| Crystal | System | Theory | Remark | Result |
|---|---|---|---|---|
| H–Lu pair (neutral atoms, isolated) | lowest electronic state found, relative to the separate atoms | scalar-relativistic PBE0 | not checked against measurements | interaction energy ΔE_int at 0.07 Å 7824.7 eV; interaction energy ΔE_int at 0.1 Å 4466.2 eV; interaction energy ΔE_int at 0.125 Å 3068.1 eV; interaction energy ΔE_int at 0.15 Å 2210.5 eV; interaction energy ΔE_int at 0.2 Å 1239.7 eV; interaction energy ΔE_int at 0.25 Å 749.3 eV |
| B–Bi pair (neutral atoms, isolated) | lowest electronic state found, relative to the separate atoms | scalar-relativistic Hartree-Fock | not checked against measurements; lacks spin-orbit coupling, which matters here | interaction energy ΔE_int at 1.4 Å 11.83 eV; interaction energy ΔE_int at 1.5 Å 7.613 eV; interaction energy ΔE_int at 1.6 Å 4.767 eV; interaction energy ΔE_int at 1.8 Å 1.130 eV; interaction energy ΔE_int at 2 Å -0.137 eV |